Calculated properties

Formula	Method	Result
TiO$_{2}$(112) [I4$_{1}$/amd]/orthorhombic Ca$_{3}$Ti$_{2}$O$_{7}$(100) heterointerface, fit 2	r2SCAN+rVV10 with HSE06 band edges	valence band step from Ca$_{3}$Ti$_{2}$O$_{7}$ to TiO$_{2}$ 0.741 eV; conduction band step from Ca$_{3}$Ti$_{2}$O$_{7}$ to TiO$_{2}$ 0.301 eV
cubic CdTe(111)B/orthorhombic Ca$_{2}$Ge(001) heterointerface, fit 2	r2SCAN+rVV10 with HSE06 band edges	valence band step from Ca$_{2}$Ge to CdTe -1.37 eV; conduction band step from Ca$_{2}$Ge to CdTe -0.770 eV
Fm-3m BaTe(100) on Fm-3m PbTe(100)	r2SCAN+rVV10 with HSE06 band edges	valence band step from PbTe to BaTe -0.529 eV; conduction band step from PbTe to BaTe 1.13 eV
Fm-3m CaS(100) on R-3m La2GeI2(0001)	r2SCAN+rVV10 with HSE06 band edges	valence band step from La$_{2}$GeI$_{2}$ to CaS 0.0580 eV; conduction band step from La$_{2}$GeI$_{2}$ to CaS 2.82 eV